First-principles data

Within optB86b-vdW on r²SCAN geometries, diffusion of interstitial ruthenium in Si2W in I4/mmm, tetragonal (remark: not checked against measurements; may not be converged with the cell's size) is found to have a solution energy at the highest saddle point, relative to bulk Ru of 7.80 eV.